{"formula": "Ta(NH3)Br3(ads) → TaBr3(ads) + NH3(ads) on ε-TaN(10-11) (N termination)", "xc": "rev-vdW-DF2", "dTS(Ta-N), breaking bond [Å]": 3.35, "rigid-slab imaginary frequency at the first-order saddle point, given as a positive number [cm^-1]": 187, "Bader charge on the adsorbate in the transition state (net) [e]": -0.25, "zero-point energy correction to the forward activation energy [eV]": -0.07}